Simulation summary

HSE06 run on beta-Ga2O3 (C2/m), Li on Ga's site, charge +1, spin 3/2, on the Ga site with 4 O at a mean 1.84 Å, about Cs symmetry, nucleus: Ga with 4 O at 1.83 to 1.86 Å, 5.33 Å from the atom with the most spin (remark: the ground state is unsure) finished: ⁶⁹Ga quadrupole coupling constant = -16.8 MHz, η = 0.87, spin-up minus spin-down electron count in the atom's Voronoi cell = -0.004 electrons, s contribution to the site's PAW-sphere spin magnetisation = -0.002 electrons, local p-channel spin population (PAW-sphere projection) = -0.004 electrons, d contribution to the site's PAW-sphere spin magnetisation = 0.001 electrons